HgCdSb [F-43m]; PET-OMat-S (machine-learned potential); frequency of the lowest Γ-point optical mode (negative values denote imaginary frequencies): 64.04 cm-1
SiC2 [P-3m1]; PBEsol; frequency of the lowest Γ-point optical mode (negative values denote imaginary frequencies): 192.2 cm-1